Simulation summary

ErCo2Ge2 (I4/mmm, no. 139)
functional: PBEsol
electronic density of states near the Fermi level (within about 0.2 eV): 1.362 states/eV per atom
degree of spin polarisation around EF: -61.54 %
maximum site-projected spin moment: 2.545 Bohr magnetons

HfV3In2C2 (P3m1, no. 156), vanadium-site Mo (site 3 of 3), 1 in 12
functional: PET-MAD-S 1.6 (machine-learned potential)
substitution energy: 0.6 eV

In2AlPSb2 (P3m1, no. 156), neutral Al-on-In antisite (site 4 of 4), 48-atom cell
functional: PBEsol+D3(BJ)
calculated E_gap (HOMO-LUMO): 0.000 eV

HfAuAl (P-62m, no. 189), (10-10) surface plane, 17.5 Å film
functional: r2SCAN+D3(BJ)-ATM
work function Φ: 4.0 eV

CoNi3Cu2 (Pmn21, no. 31), (100) surface plane, 6.2 Å film
functional: r2SCAN
γ_surf: 2.2 J m⁻²

Lu3NiGa2Ge3 (P-62m)
functional: r2SCAN
formation enthalpy: -0.6 eV atom⁻¹

Fe7Co (R-3m, no. 166), neutral vacancy on the Fe sublattice (site 4 of 4), 32-atom cell, Co-rich
functional: r2SCAN
energy of formation: 2.0 eV

Ga3N2P (Cm), As substituting for N (site 3 of 4), 1 in 12
functional: r2SCAN0
calculated maximum bandgap in the neighbourhood of the Fermi energy: 2.028 eV
calculated E_gap (HOMO-LUMO): 2.028 eV

AuGeAs2 (I-42d, no. 122), neutral vacancy on the Ge sublattice, 32-atom cell
functional: r2SCAN
average outward breathing displacement of the defect's nearest neighbours: -0.226 Å
largest displacement of a host atom: 0.235 Å

Sc2Br2Cl (C2/m, no. 12), neutral interstitial Sc, 30-atom cell
functional: r2SCAN+rVV10
total spin moment per cell: 0.963 Bohr magnetons
maximum site-projected spin moment: 0.069 Bohr magnetons

Ir2Ni (Pnma, no. 62)
functional: PBEsol
cell volume per atom: 13 Å³/atom

Sn3PtS5Se3 (Pm, no. 6), S-site N (site 1 of 5), 1 in 10
functional: optB88-vdW
total spin moment per cell: 0.953 Bohr magnetons
maximum site-projected spin moment: 0.476 Bohr magnetons

Nb2V3W3 (Cmmm, no. 65)
functional: r2SCAN
polycrystalline transverse sound velocity: 2.004 km s⁻¹
elastic-constant Debye temperature TD: 271.3 K

CsHgBrICl (P21/m, no. 11)
functional: SevenNet-0 (machine-learned potential)
remark: doubtful: it relaxed to a cell whose proportions differ from the given one's by over 8%
cell volume per atom: 48 Å³/atom

Ti2Rh (I4/mmm), (001) surface, 19.4 Å film
functional: HSEsol
remark: doubtful: it includes the strain energy of another functional's geometry
γ_surf: 3.3 J m⁻²

BaRh2F12 (P-1, no. 2), neutral vacancy on the Rh sublattice, 30-atom cell
functional: r2SCAN+D3(BJ)
total spin moment per cell: 9 Bohr magnetons
maximum site-projected spin moment: 1.164 Bohr magnetons

La3Ni2Si3 (Cmcm, no. 63)
functional: PBEsol
K0: 83 GPa

Sr2Pd2Zn3 (C2/m)
functional: HSEsol
electronic density of states near the Fermi level (within about 0.2 eV): 0.364 states/eV per atom

La3YZn3Ga (R3m, no. 160)
functional: LDA
remark: doubtful: it includes the strain energy of another functional's geometry
enthalpy of mixing ΔH_mix from the R-3m end members La4Zn3Ga and Y4Zn3Ga: 17.11 meV atom⁻¹

Ti10BC5Si4 (P2/m)
functional: PET-MAD-S 1.6 (machine-learned potential)
polycrystalline shear modulus in the Voigt-Reuss-Hill approximation: 115.3 GPa
aggregate Young's modulus Y (VRH): 279.7 GPa
frequency of the highest optical mode at Γ in the computed cell: 711.1 cm-1
enthalpy of mixing ΔH_mix from the R-3m end members Ti5C3Si2 and Ti5B3Si2: -4.937 meV atom⁻¹
ν (Hill average): 0.212
longitudinal wave speed cL in a polycrystal: 8.508 km s⁻¹

KSnH (P21/m, no. 11), (010) surface plane, 9.2 Å film
functional: GW (G₀W₀@r2SCAN)
calculated band-gap energy: 1.6 eV

Ti3Mo2Cu (P4/mmm, no. 123), neutral Cu-on-Mo antisite, 24-atom cell, from the pure elements
functional: PBEsol
energy of formation: -0.1 eV

SrAgCrSe3 (P21/m, no. 11)
functional: HSE06
calculated maximum bandgap in the neighbourhood of the Fermi energy: 0.920 eV
calculated E_gap (HOMO-LUMO): 0.920 eV
maximum site-projected spin moment: 3.204 Bohr magnetons

ordered Ga0.75Al0.25P0.5As0.5 (Amm2, no. 38), Al-site In, 1 in 4
functional: HSE06
calculated maximum bandgap in the neighbourhood of the Fermi energy: 1.888 eV
calculated E_gap (HOMO-LUMO): 1.888 eV

beta′-MoO3 (P21/c, no. 14), Mo-site Lu (site 1 of 2), 1 in 8
functional: r2SCAN
substitution energy: 2.5 eV

Pd4InGa5 (Cm)
functional: PBEsol
cell volume per atom: 17 Å³/atom

rhombohedral BaBiO3 (R-3, no. 148), Bi-site Pb (site 1 of 2), 1 in 6
functional: LDA
remark: doubtful: it includes the strain energy of another functional's geometry
substitution energy: 0.4 eV

ZrTi2Te6 (P-31m, no. 162)
functional: rev-vdW-DF2
stiffness matrix element C33: 49.04 GPa
stiffness matrix element C44: 19.14 GPa
ν (Hill average): 0.235

Ti3Cr2N5 (Immm), (001) surface, 14.6 Å film
functional: PBEsol
γ_surf: 2.7 J m⁻²

ordered Ba0.5Sr1.5Cu (C2/m, no. 12), Cu-site Pd (site 2 of 2), 1 in 12
functional: HISS
electronic density of states near the Fermi level (within about 0.4 eV): 0.703 states/eV per atom

La4Zn2In (R-3m, no. 166)
functional: SevenNet-0 (machine-learned potential)
remark: without LO-TO splitting
highest optical phonon frequency at Γ: 103 cm-1

ordered CdS0.4Te0.6 (Imm2, no. 44), (100) surface plane, 6.6 Å film
functional: HISS
calculated minimum direct band gap: 2.745 eV